{"compound": "TiZn₃ on top of CdZnTe₂ (001)", "method": "r2SCAN", "γ_int [J m-2]": 0.87}
{"compound": "Ni₂In on top of 4H-SiC (0001)", "method": "r2SCAN", "γ_int [J m-2]": 0.94}
{"compound": "RhTe on top of 3C-SiC (110)", "method": "r2SCAN", "γ_int [J m-2]": 1.44}
{"compound": "Fe₃Si on top of Si (110)", "method": "r2SCAN", "γ_int [J m-2]": 1.23}
{"compound": "PdCu on top of InGaP₂ (110)", "method": "r2SCAN", "γ_int [J m-2]": 0.00}
{"compound": "Au₃Cu on top of AlGaSb₂ (001)", "method": "r2SCAN", "γ_int [J m-2]": 0.06}
{"compound": "CrGe on CdTe(001)", "method": "r2SCAN", "γ_int [J m-2]": 0.71}